gas-phase reaction IrCp(CO)(CNMe) → IrCp(CNMe) + CO, CNMe: methyl isocyanide
functional: ωB97M(2)//PBE0-D3(BJ)
remark: not checked against measurements; a ground state's spin is unsure
ΔH_diss(298 K) of the bond: 301.1 kJ mol⁻¹

gas-phase reaction PCl2I → PCl2 + I
functional: ωB97M-V//PBE0-D3(BJ)
ΔH_diss(298 K) of the bond: 177.8 kJ mol⁻¹
ΔrG (298 K, 1 bar): 140 kJ mol⁻¹
ΔrG (500 K, 1 bar): 114 kJ mol⁻¹
ΔrG (700 K, 1 bar): 89 kJ mol⁻¹

the gas-phase reaction V(OMe)4 → V(OMe)3 + OMe
functional: PBE0-D3(BJ)
remark: not checked against measurements
ΔH_diss(298 K) of the bond: 327.1 kJ mol⁻¹
entropy of reaction at 298 K and 1 bar: 191 J/(mol K)

gas-phase reaction Sn(NH2)2(NMe2)2 → Sn(NH2)(NMe2)2 + NH2
functional: PBE0-D3(BJ)
remark: not checked against measurements
ΔH_diss(298 K) of the bond: 277.0 kJ mol⁻¹
entropy of reaction at 298 K and 1 bar: 166 J/(mol K)